First-principles data

PBEsol gives the (100) surface plane of TiRhSi (titanium rhodium silicide) (space group Pnma, no. 62) (film 12.4 angstroms in thickness) a vacuum work function of 3.49 eV.
r2SCAN+rVV10 predicts that the (10-11) surface of ScCr6Ge6 (space group P6/mmm) (3.8 Å film) (remark: doubtful: the cells may be in different spin or electronic states, so their differences needn't come from the stated change) has a vacuum work function of 4.71 eV.
r2SCAN gives the (100) surface plane of NbIr intermetallic (space group Pmma, no. 51) (film 6.8 angstroms in thickness) a vacuum work function of 4.58 eV.
PBEsol predicts that the (100) surface plane of ZrCuSi$_{2}$ (zirconium copper silicide) (space group P4/nmm, no. 129) (film 3.7 angstroms in thickness) has a vacuum work function of 4.69 eV.
optB88-vdW predicts that the (001) surface plane of RhGa$_{4}$ intermetallic (space group P$\bar{4}$2$_{1}$c, no. 114) (film 9.7 angstroms in thickness) has a vacuum work function of 4.46 eV.
r2SCAN gives the (100) surface plane of Li$_{3}$UO$_{4}$ (lithium uranium oxide) (space group I4/mmm, no. 139) (film 6.7 angstroms in thickness) (remark: doubtful) a vacuum work function of 2.11 eV.
PBEsol predicts that the (100) surface plane of La$_{3}$GaSi (lanthanum gallium silicide) (space group P2$_{1}$/m, no. 11) (film 13.7 angstroms in thickness) has a vacuum work function of 4.00 eV.
vdW-DF-C09 gives the (110) surface plane of Ta$_{3}$Ru$_{2}$Al intermetallic (space group P4/mmm, no. 123) (film 8.4 angstroms in thickness) a vacuum work function of 4.27 eV.
PBEsol gives a (001) film of IrSbAs (about 9 Å thick (on the ordered crystal's own axes), with Bi for the outermost As) a vacuum work function of 4.44 eV.
PBEsol predicts that the (100) surface plane of AgSnBi intermetallic (space group I4mm, no. 107) (film 5.0 angstroms in thickness) has a vacuum work function of 3.93 eV.
r2SCAN gives the (100) surface plane of LaRu$_{2}$SiAs (space group I4mm, no. 107) (film 12.6 angstroms in thickness) a vacuum work function of 4.01 eV.
TASK gives the (110) surface plane of CuZn$_{3}$Ga intermetallic (space group Cmcm, no. 63) (film 8.1 angstroms in thickness) a vacuum work function of 4.05 eV.
PBEsol gives the (100) surface plane of Fe$_{2}$Pt$_{3}$ intermetallic (space group Fdd2, no. 43) (film 6.9 angstroms in thickness) a vacuum work function of 5.31 eV.
SCAN+rVV10 gives the (100) surface plane of MoPt$_{8}$ intermetallic (space group I4/mmm, no. 139) (film 8.3 angstroms in thickness) a vacuum work function of 5.55 eV.
PBEsol predicts that the (101) surface plane of Hf$_{2}$CN (space group I4$_{1}$/amd, no. 141) (film 8.1 angstroms in thickness) has a vacuum work function of 2.55 eV.
PBEsol gives the (101) surface plane of Hf$_{5}$Fe$_{4}$Cu intermetallic (space group P4/mmm, no. 123) (film 6.1 angstroms in thickness) a vacuum work function of 3.98 eV.